Relaxed structures from a DFT study of an O vacancy near the interface of amorphous Hf0.5Zr0.5O2 on amorphous SiO2

They can include metastable forms and reference structures, such as a clean host or a free molecule. Learned potentials proposed many of the starting structures, and made any amorphous part.

A reaction's end (H2Hf20O149Si35Zr20), relaxed in r2SCAN:
226
Lattice="11 0 0 0 11 0 0 0 24.4819" pbc="T T T"
O 7.05 3.724 0.077
Hf 8.013 7.363 0.146
Si 7.995 2.398 0.201
Zr 3.284 10.765 0.267
O 0.747 8.704 0.482
O 1.197 3.301 0.571
O 7.023 1.283 0.939
Hf 4.299 7.594 0.942
O 9.304 2.815 1.103
Zr 10.607 4.667 1.182
O 6.217 7.99 1.219
O 1.574 0.27 1.302
Hf 10.783 10.316 1.297
O 9.047 8.753 1.375
O 8.676 5.899 1.539
Zr 7.272 10.113 1.48
O 3.976 0.875 1.909
O 3.385 9.259 1.945
O 9.06 0.173 2
Zr 2.228 2.134 2.101
O 0.623 5.935 2.332
O 4.21 3.352 2.51
O 3.411 6.702 2.517
Hf 5.677 1.945 2.738
O 0.223 1.591 3.01
O 7.385 3.015 3.01
O 0.219 9.115 2.975
O 5.853 10.796 2.954
Hf 9.268 1.926 3.127
O 9.807 4.158 3.25
Hf 7.864 4.997 3.245
Hf 1.668 7.663 3.318
O 7.533 9.096 3.283
O 1.672 3.591 3.447
Zr 9.343 8.245 3.403
Zr 3.724 10.47 3.57
Zr 3.94 5.024 3.69
O 5.936 5.476 3.669
O 2.562 1.04 3.98
O 8.198 0.608 4.375
Zr 0.358 5.03 4.401
O 8.354 6.642 4.37
O 10.937 7.15 4.493
O 2.737 8.785 4.593
O 5.341 1.685 4.67
O 2.18 6.018 4.676
Zr 6.721 10.068 4.874
Hf 1.131 2.025 5.03
O 10.006 2.367 5.215
O 9.221 9.102 5.311
O 4.72 10.163 5.279
O 3.894 3.885 5.384
O 7.626 4.408 5.465
O 6.163 8.148 5.52
O 4.441 6.316 5.645
O 0.306 0.187 5.657
Zr 6.503 6.184 5.786
O 1.269 3.898 5.879
Zr 9.234 0.359 6.094
O 10.166 5.335 6.118
Hf 4.159 8.379 6.242
Zr 9.822 7.357 6.309
Hf 4.449 2.174 6.395
Zr 9.055 3.635 6.635
Hf 2.771 5.181 6.639
O 2.425 1.619 6.672
O 7.313 10.645 6.74
O 8.044 6.786 7.13
O 8.412 1.821 7.213
O 0.51 8.086 7.177
Zr 0.917 10.152 7.228
O 2.833 9.675 7.443
O 4.878 0.542 7.613
O 5.937 2.851 7.637
O 3.247 6.985 7.624
O 9.861 10.314 7.783
O 3.447 3.694 7.957
O 5.128 8.743 7.999
O 0.029 3.05 8.095
O 1.264 5.534 8.068
O 5.84 5.776 8.102
Zr 6.788 0.948 8.265
Zr 1.882 2.278 8.615
O 8.778 4.231 8.572
O 0.932 0.467 8.738
Hf 1.664 7.447 8.845
Hf 7.781 6.034 9.018
Hf 4.059 10.317 9.075
Hf 5.103 3.975 9.284
Zr 10.823 4.643 9.291
O 9.787 6.518 9.299
Hf 4.892 7.319 9.402
O 3.344 1.242 9.586
O 8.416 1.157 9.723
O 0.444 8.949 9.686
O 6.105 10.471 9.695
O 3.187 8.459 9.759
Zr 10.127 10.806 9.783
O 6.921 7.579 9.888
O 3.914 5.652 10.109
O 5.904 2.262 10.197
O 6.851 4.638 10.263
O 1.356 3.564 10.396
O 1.126 6.268 10.536
Hf 7.961 2.932 10.659
O 9.069 9.254 10.699
O 9.805 3.729 10.997
Zr 10.424 7.665 10.983
Zr 7.063 9.348 11.093
O 10.884 0.952 11.163
O 5.105 8.328 11.341
O 3.898 10.618 11.337
Hf 4.217 1.758 11.449
Hf 2.587 5.011 11.502
Hf 0.236 2.663 11.998
O 8.975 6.613 12
H 4.625 3.728 12.196
Si 4.181 9.317 12.258
O 7.501 10.84 12.285
O 2.416 2.059 12.421
O 7.811 2.427 12.523
O 0.385 7.845 12.668
H 4.881 3.372 12.848
O 5.452 1.357 12.961
Si 7.029 1.126 13.132
O 0.987 4.381 13.086
O 3.501 5.825 13.088
O 7.253 8.163 13.088
O 2.936 8.689 13.079
Si 8.401 7.032 13.427
O 5.24 9.711 13.459
O 0.351 1.881 13.847
Si 1.903 1.488 13.899
O 2.112 10.915 14.001
Si 0.073 7.634 14.227
Si 6.155 8.642 14.24
O 7.709 5.853 14.287
O 9.651 4.173 14.385
O 9.464 7.802 14.392
Si 2.33 9.392 14.423
Si 0.242 4.61 14.546
Si 4.306 6.017 14.467
O 5.333 7.292 14.518
O 7.446 0.908 14.683
O 5.077 4.601 14.734
O 0.446 6.188 14.815
O 2.815 2.223 14.991
O 0.96 8.75 14.981
Si 8.403 4.757 15.266
O 7.024 9.369 15.401
O 3.396 9.307 15.637
O 3.445 6.265 15.84
O 7.225 3.804 15.882
O 0.707 3.895 15.92
Si 7.651 10.835 15.85
Si 5.607 3.906 16.106
O 4.944 2.452 16.411
O 9.199 10.889 16.362
Si 3.386 2.012 16.488
O 9.134 5.45 16.528
O 3.061 0.514 16.969
O 0.283 1.448 16.951
Si 3.345 9.944 17.121
O 6.828 0.272 17.165
Si 0.879 2.958 17.219
O 5.059 4.831 17.34
Si 4.172 6.203 17.297
O 2.482 2.922 17.483
O 5.269 7.369 17.549
Si 9.99 0.661 17.557
O 4.745 9.864 17.843
Si 8.905 5.725 18.093
O 2.348 9.078 18.052
O 9.129 1.815 18.343
O 7.57 6.544 18.294
Si 6.156 10.383 18.311
O 3.057 6.478 18.441
O 0.14 3.484 18.571
O 10.152 6.578 18.635
Si 6.405 7.527 18.694
O 6.991 9.039 18.667
O 10.362 10.585 18.714
O 8.692 4.346 18.899
Si 2.571 7.882 19.134
Si 9.672 3.107 19.174
O 5.967 0.28 19.62
O 1.186 7.612 19.853
Si 10.645 7.244 20.01
O 5.873 7.116 20.172
Si 9.881 10.22 20.222
O 3.617 8.372 20.288
O 9.854 8.614 20.369
O 8.407 10.781 20.557
Si 7.001 0.523 20.817
O 9.668 2.859 20.79
O 7.19 2.109 20.938
O 10.443 6.173 21.216
Si 4.695 7.559 21.193
O 10.91 10.923 21.263
Si 8.358 2.862 21.756
O 3.919 6.288 21.825
O 7.816 4.338 22.115
O 6.312 10.98 22.164
O 5.37 8.514 22.337
Si 0.427 0.343 22.726
O 0.997 1.879 22.718
O 1.036 7.504 22.688
O 5.201 4.233 22.783
Si 10.65 6.598 22.771
O 2.593 4.12 22.898
Si 3.875 5.15 22.996
O 1.722 10.284 23.041
Si 6.103 9.727 23.128
O 8.548 2.068 23.175
Si 6.691 4.643 23.253
O 9.416 7.47 23.275
Si 1.962 2.82 23.643
O 6.773 6.182 23.64
Si 1.588 8.678 23.616
O 10.769 5.362 23.824
O 10.424 0.036 23.926
O 7.479 9.33 23.89
O 3.169 8.608 23.989
O 3.083 1.815 24.259
O 3.928 5.92 24.411
O 5.246 10.252 24.423

A reaction's end (H2Hf20O149Si35Zr20), relaxed in r2SCAN:
226
Lattice="11 0 0 0 11 0 0 0 24.4819" pbc="T T T"
O 7.051 3.73 0.078
Hf 8.021 7.365 0.135
Si 7.998 2.406 0.2
Zr 3.277 10.764 0.259
O 0.739 8.707 0.452
O 1.198 3.298 0.551
O 7.022 1.292 0.938
Hf 4.303 7.599 0.935
O 9.306 2.825 1.099
Zr 10.62 4.675 1.179
O 6.223 7.986 1.209
O 1.569 0.277 1.281
Hf 10.78 10.314 1.266
O 9.059 8.759 1.356
O 8.687 5.917 1.542
Zr 7.279 10.111 1.476
O 3.979 0.873 1.895
O 9.067 0.183 1.981
O 3.367 9.253 1.958
Zr 2.236 2.139 2.08
O 0.636 5.945 2.324
O 4.223 3.359 2.483
O 3.429 6.706 2.516
Hf 5.686 1.946 2.697
O 0.233 9.12 2.949
O 5.858 10.786 2.941
O 0.232 1.614 2.993
O 7.39 3.021 3.007
Hf 9.273 1.933 3.117
O 9.82 4.169 3.244
Hf 7.876 5.004 3.249
Hf 1.695 7.688 3.316
O 7.545 9.087 3.267
O 1.69 3.603 3.43
Zr 9.361 8.239 3.379
Zr 3.742 10.475 3.572
Zr 3.954 5.022 3.678
O 5.948 5.479 3.681
O 2.567 1.042 3.959
O 8.208 0.609 4.358
Zr 0.377 5.049 4.392
O 8.372 6.649 4.371
O 10.96 7.168 4.483
O 5.332 1.663 4.623
O 2.739 8.799 4.614
O 2.201 6.022 4.676
Zr 6.737 10.06 4.862
Hf 1.129 2.034 4.994
O 10.012 2.374 5.201
O 9.227 9.105 5.279
O 4.734 10.159 5.29
O 3.895 3.877 5.362
O 7.657 4.421 5.463
O 6.179 8.146 5.528
O 0.306 0.192 5.609
O 4.456 6.314 5.671
Zr 6.524 6.186 5.8
O 1.278 3.894 5.872
Zr 9.237 0.365 6.083
O 10.188 5.358 6.105
Hf 4.449 2.151 6.34
Zr 9.836 7.384 6.295
Hf 4.182 8.374 6.273
O 2.423 1.587 6.636
Zr 9.089 3.652 6.631
Hf 2.789 5.179 6.639
O 7.321 10.656 6.716
O 8.072 6.807 7.143
O 8.443 1.833 7.215
O 0.537 8.095 7.163
Zr 0.942 10.169 7.175
O 5.968 2.874 7.509
O 2.842 9.651 7.481
O 4.872 0.572 7.633
O 3.283 6.956 7.676
O 9.883 10.258 7.729
O 3.474 3.675 7.926
O 5.136 8.71 8.028
O 0.057 3.073 8.112
O 1.28 5.552 8.067
O 5.881 5.756 8.094
Zr 6.803 0.969 8.265
Zr 1.889 2.272 8.556
O 8.825 4.264 8.556
O 0.894 0.484 8.681
Hf 1.666 7.471 8.837
Hf 7.821 6.063 9.037
Hf 4.094 10.32 9.097
Hf 5.241 3.947 9.156
Zr 10.872 4.663 9.313
O 9.814 6.534 9.334
Hf 4.872 7.294 9.463
O 3.273 1.197 9.597
O 6.141 10.444 9.643
O 8.456 1.114 9.687
O 0.447 8.953 9.71
Zr 10.132 10.775 9.743
O 3.193 8.448 9.798
O 6.894 7.564 9.92
O 6.031 2.233 10.03
O 6.916 4.622 10.239
O 3.99 5.586 10.215
H 3.936 3.321 10.341
O 1.483 3.553 10.412
O 1.12 6.291 10.547
Hf 8.015 2.903 10.623
O 9.07 9.265 10.732
O 9.875 3.71 10.962
Zr 10.44 7.678 11.022
Zr 7.064 9.366 11.085
O 10.808 0.911 11.162
O 3.99 10.659 11.343
O 5.099 8.352 11.405
Hf 4.04 1.815 11.476
Hf 2.572 5.143 11.646
Hf 0.288 2.609 11.946
O 8.953 6.654 12.004
H 3.605 3.611 12.281
Si 4.196 9.381 12.306
O 7.324 10.912 12.253
O 2.239 1.639 12.432
O 7.851 2.449 12.491
O 0.417 7.776 12.715
O 5.402 1.651 12.872
Si 6.949 1.233 13.096
O 1.002 4.35 13.062
O 7.262 8.232 13.117
O 2.886 8.867 13.095
O 3.405 6.067 13.166
Si 8.386 7.067 13.438
O 5.223 9.791 13.524
O 0.231 1.993 13.864
Si 1.707 1.364 13.97
O 7.684 5.88 14.274
Si 0.073 7.521 14.266
Si 6.162 8.715 14.267
O 1.631 10.814 14.286
O 9.582 4.133 14.365
O 9.474 7.791 14.407
Si 0.189 4.485 14.519
Si 4.284 6.126 14.517
Si 2.243 9.362 14.509
O 5.34 7.371 14.557
O 7.317 0.968 14.655
O 5.015 4.684 14.701
O 0.373 6.055 14.81
O 2.735 2.084 14.97
O 1.027 8.498 15.105
Si 8.361 4.764 15.243
O 7.035 9.433 15.423
O 3.389 9.388 15.648
O 7.169 3.817 15.827
Si 7.609 10.926 15.835
O 0.643 3.819 15.916
O 3.448 6.353 15.902
Si 5.555 3.937 16.042
O 4.901 2.474 16.302
O 9.167 10.991 16.308
Si 3.363 2.003 16.457
O 9.078 5.448 16.518
O 0.307 1.409 16.994
O 3.11 0.544 17.074
O 6.807 0.333 17.175
Si 0.877 2.933 17.233
Si 3.363 9.967 17.154
O 5.037 4.819 17.322
Si 4.202 6.221 17.339
O 2.485 2.951 17.439
Si 9.972 0.663 17.552
O 5.341 7.346 17.568
O 4.781 9.822 17.832
Si 8.93 5.72 18.093
O 2.368 9.095 18.079
Si 6.17 10.396 18.306
O 9.136 1.816 18.359
O 7.637 6.572 18.392
O 3.112 6.504 18.502
O 0.162 3.463 18.594
O 10.213 6.542 18.607
O 7.038 9.068 18.649
Si 6.455 7.556 18.721
O 10.291 10.543 18.681
O 8.716 4.341 18.898
Si 9.688 3.102 19.189
Si 2.588 7.906 19.168
O 5.958 0.266 19.631
O 1.195 7.627 19.864
Si 10.659 7.227 19.992
O 5.892 7.177 20.195
Si 9.858 10.193 20.208
O 3.615 8.409 20.334
O 9.841 8.586 20.348
O 8.394 10.758 20.587
Si 6.992 0.514 20.828
O 9.674 2.856 20.804
O 7.195 2.099 20.935
O 10.453 6.16 21.203
Si 4.7 7.581 21.213
O 10.91 10.906 21.226
Si 8.357 2.857 21.756
O 3.932 6.291 21.82
O 7.813 4.332 22.111
O 6.292 10.99 22.177
O 5.368 8.514 22.378
Si 0.43 0.336 22.689
O 1.006 1.872 22.689
O 1.045 7.492 22.674
O 5.201 4.233 22.785
Si 10.654 6.593 22.756
O 2.595 4.121 22.886
Si 3.876 5.153 22.989
O 1.725 10.279 23.01
Si 6.101 9.736 23.145
O 8.543 2.066 23.177
Si 6.692 4.644 23.25
O 9.419 7.469 23.256
Si 1.963 2.815 23.621
O 6.779 6.183 23.633
Si 1.59 8.677 23.594
O 10.768 5.364 23.819
O 10.428 0.035 23.892
O 7.487 9.342 23.89
O 3.166 8.616 23.989
O 3.085 1.813 24.243
O 3.925 5.927 24.405
O 5.25 10.251 24.448

A reaction's end (Hf20O149Si35Zr20), relaxed in r2SCAN:
224
Lattice="11 0 0 0 11 0 0 0 24.4819" pbc="T T T"
O 7.056 3.722 0.078
Hf 8.019 7.36 0.144
Si 8.002 2.397 0.2
Zr 3.287 10.763 0.262
O 0.754 8.7 0.471
O 1.203 3.298 0.564
O 7.03 1.281 0.939
Hf 4.306 7.593 0.937
O 9.31 2.815 1.101
Zr 10.614 4.666 1.178
O 6.224 7.986 1.22
O 1.575 0.27 1.293
Hf 10.787 10.309 1.281
O 9.055 8.751 1.371
O 8.684 5.898 1.538
Zr 7.28 10.111 1.48
O 3.983 0.871 1.902
O 3.383 9.253 1.943
O 9.071 0.173 1.994
Zr 2.238 2.133 2.093
O 0.633 5.934 2.326
O 4.22 3.349 2.505
O 3.423 6.699 2.514
Hf 5.685 1.942 2.735
O 0.233 1.602 3.007
O 7.393 3.013 3.009
O 0.228 9.113 2.964
O 5.859 10.794 2.952
Hf 9.276 1.926 3.124
O 9.816 4.158 3.247
Hf 7.873 4.995 3.245
Hf 1.678 7.663 3.31
O 7.544 9.097 3.282
O 1.691 3.595 3.442
Zr 9.354 8.245 3.399
Zr 3.73 10.467 3.565
Zr 3.945 5.02 3.687
O 5.944 5.473 3.671
O 2.567 1.036 3.969
O 8.206 0.607 4.37
Zr 0.37 5.031 4.396
O 8.363 6.643 4.37
O 10.947 7.15 4.487
O 2.738 8.784 4.593
O 5.348 1.684 4.668
O 2.191 6.017 4.674
Zr 6.727 10.066 4.874
Hf 1.137 2.025 5.017
O 10.011 2.366 5.213
O 9.236 9.1 5.308
O 4.726 10.155 5.273
O 3.903 3.886 5.385
O 7.636 4.407 5.464
O 6.173 8.145 5.52
O 0.312 0.188 5.646
O 4.45 6.313 5.651
Zr 6.511 6.182 5.783
O 1.278 3.893 5.875
Zr 9.238 0.363 6.093
O 10.176 5.333 6.109
Hf 4.163 8.372 6.238
Zr 9.827 7.352 6.302
Hf 4.463 2.181 6.395
Zr 9.065 3.637 6.637
Hf 2.781 5.176 6.646
O 2.437 1.619 6.657
O 7.321 10.648 6.735
O 8.053 6.779 7.131
O 8.421 1.823 7.218
O 0.515 8.073 7.178
Zr 0.921 10.132 7.204
O 2.841 9.676 7.431
O 4.885 0.543 7.602
O 5.947 2.858 7.637
O 3.248 6.981 7.628
O 9.873 10.308 7.775
O 3.455 3.692 7.97
O 5.128 8.736 7.996
O 0.033 3.047 8.095
O 1.266 5.53 8.06
O 5.847 5.773 8.115
Zr 6.791 0.956 8.27
Zr 1.869 2.265 8.582
O 8.794 4.236 8.572
O 0.954 0.445 8.719
Hf 1.665 7.436 8.855
Hf 7.791 6.037 9.023
Hf 4.061 10.319 9.057
Hf 5.128 3.979 9.302
Zr 10.844 4.649 9.301
O 9.792 6.518 9.309
Hf 4.895 7.321 9.409
O 3.36 1.266 9.575
O 8.428 1.14 9.723
O 0.441 8.94 9.69
O 6.101 10.459 9.669
O 3.192 8.459 9.758
Zr 10.145 10.793 9.775
O 6.925 7.586 9.886
O 3.926 5.641 10.108
O 5.923 2.238 10.176
O 6.874 4.627 10.261
O 1.397 3.549 10.384
O 1.121 6.258 10.532
Hf 7.984 2.922 10.654
O 9.079 9.28 10.744
O 9.832 3.72 10.989
Zr 10.431 7.659 10.996
O 10.9 0.947 11.143
Zr 7.067 9.364 11.083
O 3.901 10.608 11.334
Hf 4.2 1.748 11.433
O 5.116 8.327 11.358
Hf 2.642 4.984 11.527
Hf 0.262 2.651 11.989
O 8.962 6.634 12.005
Si 4.179 9.313 12.266
O 7.317 10.909 12.261
O 2.408 2.006 12.419
O 7.86 2.442 12.525
O 0.392 7.835 12.678
O 5.412 1.627 12.968
Si 6.97 1.219 13.135
O 1.008 4.364 13.089
O 3.529 5.82 13.084
O 7.264 8.211 13.099
O 2.934 8.68 13.084
Si 8.396 7.056 13.435
O 5.208 9.743 13.484
O 0.344 1.867 13.839
Si 1.894 1.466 13.906
O 2.105 10.896 14.027
Si 0.077 7.623 14.237
Si 6.147 8.673 14.243
O 7.712 5.87 14.291
O 9.655 4.178 14.375
O 9.471 7.809 14.4
Si 2.336 9.373 14.436
Si 0.249 4.598 14.542
Si 4.338 6.015 14.461
O 5.345 7.307 14.502
O 7.373 0.937 14.678
O 5.104 4.602 14.717
O 0.451 6.175 14.814
O 2.8 2.218 14.991
O 0.968 8.73 14.997
Si 8.409 4.763 15.258
O 7.009 9.399 15.408
O 3.403 9.29 15.65
O 3.469 6.264 15.83
Si 7.621 10.873 15.848
O 7.239 3.801 15.874
O 0.704 3.885 15.919
Si 5.618 3.903 16.087
O 9.176 10.936 16.334
O 4.946 2.452 16.394
Si 3.39 2.011 16.48
O 9.14 5.452 16.522
O 3.074 0.511 16.962
O 0.285 1.444 16.954
Si 3.35 9.942 17.127
O 6.814 0.295 17.177
Si 0.885 2.953 17.22
O 5.075 4.827 17.328
Si 4.193 6.202 17.288
Si 9.979 0.672 17.546
O 2.488 2.918 17.481
O 5.293 7.366 17.539
O 4.747 9.857 17.854
Si 8.921 5.729 18.088
O 2.348 9.084 18.061
O 9.13 1.824 18.345
O 7.596 6.559 18.3
Si 6.155 10.388 18.318
O 3.077 6.485 18.43
O 0.15 3.481 18.573
O 10.177 6.574 18.624
Si 6.422 7.534 18.689
O 7.002 9.048 18.661
O 10.336 10.578 18.692
O 8.705 4.354 18.899
Si 2.582 7.881 19.133
Si 9.681 3.112 19.175
O 5.965 0.274 19.634
O 1.202 7.601 19.856
Si 10.659 7.239 20.004
O 5.886 7.122 20.166
Si 9.881 10.217 20.21
O 3.627 8.373 20.288
O 9.867 8.611 20.359
O 8.409 10.774 20.564
Si 7.006 0.521 20.824
O 9.675 2.863 20.791
O 7.199 2.107 20.937
O 10.446 6.17 21.211
Si 4.707 7.559 21.189
O 10.919 10.924 21.242
Si 8.366 2.862 21.755
O 3.933 6.286 21.82
O 7.822 4.337 22.116
O 6.32 10.986 22.175
O 5.381 8.514 22.335
Si 0.433 0.339 22.709
O 1.005 1.874 22.709
O 1.042 7.496 22.681
O 5.207 4.229 22.784
Si 10.654 6.594 22.765
O 2.6 4.118 22.892
Si 3.881 5.149 22.991
O 1.728 10.279 23.026
Si 6.109 9.726 23.13
O 8.555 2.068 23.175
Si 6.696 4.641 23.253
O 9.422 7.467 23.271
Si 1.968 2.816 23.635
O 6.777 6.18 23.641
Si 1.596 8.673 23.605
O 10.772 5.359 23.819
O 10.43 0.028 23.908
O 7.486 9.329 23.892
O 3.175 8.607 23.983
O 3.089 1.813 24.253
O 3.931 5.92 24.407
O 5.25 10.244 24.427

A reaction's end (H2Hf20O149Si35Zr20), relaxed in HSE06:
226
Lattice="11 0 0 0 11 0 0 0 24.4819" pbc="T T T"
O 7.034 3.693 0.09
Si 7.983 2.376 0.214
Hf 8.019 7.345 0.162
Zr 3.299 10.751 0.266
O 0.744 8.715 0.492
O 1.193 3.269 0.573
Hf 4.308 7.582 0.938
O 7.016 1.263 0.957
O 9.291 2.8 1.11
Zr 10.607 4.637 1.181
O 6.223 7.981 1.226
O 1.603 0.241 1.302
Hf 10.793 10.326 1.321
O 9.034 8.735 1.393
Zr 7.268 10.087 1.493
O 8.694 5.876 1.556
O 3.979 0.866 1.913
O 3.419 9.254 1.936
O 9.039 0.145 1.993
Zr 2.219 2.092 2.097
O 0.644 5.873 2.324
O 4.202 3.353 2.545
O 3.427 6.683 2.513
Hf 5.665 1.931 2.744
O 0.197 1.494 2.979
O 7.378 2.998 3.023
O 0.213 9.081 2.97
O 5.852 10.778 2.958
Hf 9.256 1.889 3.123
O 9.812 4.124 3.248
Hf 7.886 4.97 3.26
Hf 1.664 7.624 3.308
O 7.536 9.088 3.296
O 1.603 3.499 3.444
Zr 9.343 8.237 3.407
Zr 3.728 10.446 3.558
Zr 3.986 5.033 3.708
O 5.961 5.479 3.688
O 2.546 0.997 3.96
O 8.198 0.573 4.38
Zr 0.381 4.984 4.377
O 8.36 6.637 4.376
O 10.942 7.106 4.458
O 2.739 8.753 4.566
O 5.322 1.653 4.67
O 2.196 5.973 4.657
Zr 6.711 10.049 4.87
Hf 1.123 1.982 5.015
O 10.003 2.325 5.204
O 9.255 9.063 5.309
O 4.716 10.117 5.255
O 3.896 3.867 5.38
O 7.636 4.404 5.468
O 6.168 8.131 5.528
O 4.459 6.286 5.646
O 0.294 0.158 5.669
Zr 6.521 6.184 5.778
O 1.271 3.862 5.864
Zr 9.223 0.344 6.099
O 10.174 5.294 6.062
Hf 4.146 8.345 6.229
Zr 9.826 7.303 6.263
Hf 4.444 2.159 6.395
Zr 9.067 3.614 6.61
Hf 2.765 5.138 6.64
O 2.423 1.598 6.657
O 7.319 10.628 6.722
O 8.069 6.755 7.123
O 8.402 1.81 7.201
O 0.477 8.045 7.175
Zr 0.889 10.096 7.212
O 2.81 9.635 7.426
O 4.877 0.51 7.594
O 5.929 2.815 7.638
O 3.224 6.948 7.606
O 9.862 10.305 7.779
O 3.442 3.658 7.967
O 5.104 8.701 7.989
O 0.053 3.015 8.105
O 1.244 5.508 8.056
O 5.843 5.75 8.116
Zr 6.778 0.917 8.254
O 8.841 4.242 8.509
Zr 1.861 2.221 8.578
O 0.951 0.404 8.722
Hf 1.652 7.409 8.847
Hf 7.794 6 9.007
Hf 4.049 10.285 9.046
Hf 5.126 3.938 9.293
Zr 10.845 4.614 9.301
O 9.779 6.465 9.371
Hf 4.892 7.288 9.402
O 3.35 1.234 9.573
O 6.097 10.415 9.646
O 8.411 1.077 9.696
O 3.188 8.42 9.749
O 0.419 8.902 9.687
Zr 10.142 10.746 9.775
O 6.915 7.539 9.89
O 3.933 5.607 10.112
O 5.914 2.191 10.169
O 6.913 4.539 10.19
O 1.393 3.523 10.385
O 1.121 6.233 10.53
Hf 7.984 2.839 10.647
O 9.071 9.242 10.738
O 9.823 3.66 10.957
Zr 10.422 7.627 11.012
O 10.862 0.916 11.132
Zr 7.061 9.332 11.062
O 3.896 10.582 11.326
Hf 4.19 1.718 11.431
O 5.117 8.32 11.355
Hf 2.633 4.962 11.523
Hf 0.261 2.613 11.98
O 8.979 6.629 12.06
H 5.921 6.114 12.207
O 7.288 10.871 12.235
H 6.174 5.429 12.334
Si 4.181 9.3 12.269
O 2.395 1.974 12.427
O 7.852 2.39 12.518
O 0.393 7.829 12.678
O 5.407 1.597 12.962
Si 6.957 1.173 13.125
O 0.958 4.33 13.084
O 3.463 5.791 13.115
O 7.258 8.203 13.109
O 2.943 8.667 13.094
Si 8.403 7.073 13.476
O 5.201 9.73 13.489
O 0.327 1.834 13.829
Si 1.873 1.435 13.91
O 2.074 10.866 14.023
Si 0.076 7.614 14.234
Si 6.132 8.654 14.244
O 9.616 4.156 14.402
O 7.732 5.91 14.368
O 9.48 7.851 14.412
Si 2.339 9.356 14.446
Si 0.21 4.573 14.538
Si 4.306 6.004 14.469
O 5.312 7.298 14.489
O 7.376 0.885 14.66
O 5.079 4.599 14.73
O 0.406 6.151 14.795
O 2.773 2.172 15.005
O 0.989 8.687 15.009
Si 8.396 4.762 15.301
O 6.994 9.367 15.414
O 3.394 9.309 15.669
O 3.459 6.264 15.845
Si 7.602 10.841 15.848
O 7.209 3.807 15.89
O 0.681 3.867 15.913
Si 5.591 3.901 16.1
O 4.912 2.455 16.402
O 9.144 10.916 16.369
Si 3.363 2 16.496
O 9.142 5.412 16.572
O 3.066 0.509 17.009
O 0.25 1.438 16.958
O 6.763 0.272 17.151
Si 0.853 2.943 17.22
Si 3.331 9.939 17.153
O 5.051 4.818 17.341
Si 4.185 6.198 17.299
O 2.453 2.91 17.483
O 5.297 7.348 17.544
Si 9.954 0.664 17.565
O 4.718 9.834 17.895
Si 8.914 5.713 18.129
O 2.328 9.074 18.079
O 7.595 6.554 18.325
Si 6.135 10.375 18.315
O 9.106 1.816 18.36
O 3.077 6.487 18.441
O 0.121 3.468 18.575
O 10.167 6.558 18.661
Si 6.417 7.528 18.695
O 6.991 9.043 18.654
O 10.334 10.586 18.716
O 8.688 4.345 18.943
Si 2.575 7.873 19.148
Si 9.661 3.097 19.194
O 5.975 0.275 19.623
O 1.202 7.578 19.873
Si 10.66 7.23 20.03
O 5.88 7.129 20.172
Si 9.883 10.211 20.229
O 3.616 8.359 20.307
O 9.879 8.608 20.372
O 8.408 10.757 20.574
Si 7.003 0.498 20.824
O 9.659 2.838 20.807
O 7.187 2.081 20.961
O 10.451 6.168 21.24
Si 4.699 7.544 21.197
O 10.909 10.913 21.273
Si 8.352 2.838 21.773
O 3.933 6.26 21.814
O 7.812 4.31 22.135
O 6.307 10.939 22.157
O 5.37 8.479 22.359
Si 0.44 0.333 22.731
O 1.019 1.863 22.711
O 1.035 7.496 22.715
O 5.202 4.217 22.792
Si 10.654 6.589 22.793
O 2.603 4.101 22.912
Si 3.88 5.136 22.994
O 1.731 10.273 23.043
Si 6.106 9.698 23.134
O 8.537 2.047 23.192
Si 6.689 4.618 23.27
O 9.417 7.454 23.291
Si 1.971 2.8 23.648
Si 1.585 8.678 23.631
O 6.782 6.149 23.671
O 10.77 5.354 23.845
O 10.452 0.041 23.943
O 7.476 9.311 23.905
O 3.162 8.607 24.006
O 3.083 1.796 24.274
O 3.93 5.919 24.398
O 5.247 10.236 24.419
